DFT results

Ag2GaAlO4 [P-3m1] by r2SCAN meta-GGA → ⟨ε_static⟩ 10.2, average polar optical phonon (POP) energy 66 meV, mean phonon energy 44 meV
GaAl3O6 [R-3] by r2SCAN meta-GGA → ⟨ε_static⟩ 10.7, average polar optical phonon (POP) energy 98 meV, mean phonon energy 59 meV
perovskite SrBiO3 by r2SCAN meta-GGA → ⟨ε_static⟩ 28.9, average polar optical phonon (POP) energy 48 meV, mean phonon energy 31 meV
triclinic Ag3Cu3P2S8 [P1] by r2SCAN meta-GGA → ⟨ε_static⟩ 9.6, average polar optical phonon (POP) energy 30 meV, mean phonon energy 26 meV